Computed values

Calculations on a Ge-on-In substitution in InSc2N3 (P2/m) (1 out of 4) with PET-OMat-S+D3(BJ) (machine-learned potential) yield an energy of substitution of 0.6 eV.
Calculations on Pb4Cd2S3Se3 (C2/m) with r²SCAN yield a directionally averaged hole effective mass (harmonic mean) of 0.265 m0.
With HSE06, we obtain for Al substituting for Ge (next to 6 Fe and 3 Ta) in TaFeGe (P-62m) (16.7% Al) (remark: doubtful: the cells may be in different spin or electronic states, so their differences needn't come from the stated change) a DOS near E_F (about ±0.4 eV) of 0.454 states/eV per atom and a total spin magnetic moment of the cell of 15.82 Bohr magnetons.
With r²SCAN, we obtain for Al5Ni (P-3m1) an atomic volume of 15 Å³ per atom.
With r²SCAN, we obtain for the PdRhHf4 (100) surface (Cmmm) (9.2-Å-thick slab) an average nearest-neighbor distance of 2.731 Å, a slab thickness between the outermost nuclei of 6.889 Å and a minimum interatomic distance of 2.654 Å.
With PBEsol+SOC, we obtain for W substituting for Mg in Mg2C3 (C2/m) (1 in 16) (remark: doubtful: the moment doesn't fit the electron count, so bands are partly filled on this k-mesh) a total spin magnetic moment of the cell of 1.09 Bohr magnetons, a largest atomic spin magnetic moment of 0.660 Bohr magnetons and a maximum on-site orbital magnetic moment (absolute value) of 0.044 Bohr magnetons.
Calculations on a Pd-on-Cu substitution (6-fold site) in Cu5Sc (P6/mmm) (x_Pd = 6.67%) with HSEsol yield a DOS near E_F (about ±0.4 eV) of 0.389 states/eV per atom.
Calculations on SnInI3 (R-3) with SCAN (remark: doubtful: it includes the strain energy of another functional's geometry) yield a formation enthalpy of -0.6 eV/atom.
With HSE06, we obtain for a neutral As antisite on the Al site (site 1 of 5) in Al5GaAs5Sb (P3m1) (48-atom supercell, referenced to the pure elements) (remark: doubtful: it includes the strain energy of another functional's geometry) a defect formation energy of 2.6 eV.
With r²SCAN, we obtain for MgCa4TeS4 (Immm) a θ_D^el of 401.3 K.
With HSE06, we obtain for a neutral La antisite on the Mg site in YLa2MgO (P4/mmm) (simulation box of 40 atoms) a DOS near E_F (about ±0.4 eV) of 0.680 states/eV per atom.
Calculations on a free-standing 2D crystal of ordered In0.5Al0.5S0.75Se0.25 with HSE06@PBE (remark: doubtful) yield a valence band maximum below the vacuum level of 6.7 eV.
With rev-vdW-DF2, we obtain for the Na2KSb (110) surface (Fm-3m) (5.4-Å-thick slab) a valence band maximum below the vacuum level of 2.8 eV.
Calculations on a Sn-on-P substitution (site 4 of 4) in RuSi4P4 (P1) (1 out of 24) with r²SCAN yield an energy of substitution of 3.1 eV.
Calculations on a Ti-on-Ta substitution (6-fold site) in AlTa4C3 MAX phase (x_Ti = 12.5%) with r²SCAN yield a length of lattice vector a of 3.108 Å, a c of 24.13 Å, a doped-site bond distance d_avg, averaged over the 6 nearest neighbours of 2.196 Å and a change in average atomic volume of -1.265 %.
Calculations on a Sr-on-K substitution in RuScK2O6 (Fm-3m) (1 out of 8) with PET-OMat-S (machine-learned potential) yield an energy of substitution of -3.8 eV.
With HSE06, we obtain for the CuCd2P2O8 (001) surface (P-1) (13.0-Å-thick slab) a largest atomic spin magnetic moment of 0.769 Bohr magnetons.
Calculations on YBaNO (Pca2_1) with HSE06 yield a computed minimum vertical band gap of 2.939 eV.
Calculations on a S-on-O substitution (next to 2 Ge) in MnGdGe2O7 (Cmme) (1 out of 28) with r²SCAN (remark: doubtful: the cell isn't fully relaxed) yield a total spin magnetic moment of the cell of 44 Bohr magnetons and a largest atomic spin magnetic moment of 6.933 Bohr magnetons.
With HSE12s, we obtain for the AlRuZr (10-10) surface (P-62m) (21.0-Å-thick slab) a DOS near E_F (about ±0.2 eV) of 0.552 states/eV per atom.
With PBEsol, we obtain for Hf2ZrNbN4 (R-3m) an atomic volume of 11 Å³ per atom.
With LDA, we obtain for AuPd4Nb5 (P4/mmm) (remark: doubtful: it includes the strain energy of another functional's geometry) a formation enthalpy of -0.3 eV/atom.
Calculations on Ga4PtY (Cmcm) with PBEsol (remark: without LO-TO splitting) yield a highest-frequency Γ mode without LO–TO splitting of 254 1/cm.
With SOGGA11, we obtain for Hf4GeC2Bi (P-6m2) a DOS near E_F (about ±0.4 eV) of 0.420 states/eV per atom.
Calculations on a Mn-on-Sb substitution in famatinite-type Cu3SbSe4 (1 out of 4) with vdW-DF-cx yield a DOS near E_F (about ±0.4 eV) of 0.459 states/eV per atom, a DOS spin polarization near E_F of 8.05 %, a total spin magnetic moment of the cell of 3.105 Bohr magnetons and a largest atomic spin magnetic moment of 3.634 Bohr magnetons.
With HSE06, we obtain for InPt2Ca2 (C2/c) a DOS near E_F (about ±0.4 eV) of 0.304 states/eV per atom.
With r²SCAN, we obtain for the AuFeSr2O6 (11-20) surface (R-3) (11.2-Å-thick slab) (remark: not the ground state) a computed energy gap of 0.0 eV.
With PET-OMAD-S (machine-learned potential), we obtain for the (11-20) surface of SrCaNCl (R3m) (3.7 Å film) a γ_surf of 0.7 J/m^2.
Calculations on the ordered PbS0.5Te0.5 (11-20) surface (R3m) (6.4-Å-thick slab) with r²SCAN yield an electron affinity of 3.5 eV.
With r2SCAN+D3(BJ), we obtain for a free-standing 2D crystal of ordered ZrS0.5SeTe0.5 (Cm) (1 monolayer) a cleaving energy of 0.3 J/m^2.
With PBEsol, we obtain for the SnHgCa (10-10) surface (P6_3mc) (8.3-Å-thick slab) a work function φ of 4.2 eV.
With HSE06, we obtain for As substituting for O in Cs3TeO4F (P-43m) (1 in 16) a computed maximum bandgap in the neighbourhood of the Fermi energy of 1.203 eV, a computed HOMO-LUMO energy gap ΔE_HL of 0.764 eV, a total spin magnetic moment of the cell of 1 Bohr magnetons and a largest atomic spin magnetic moment of 0.391 Bohr magnetons.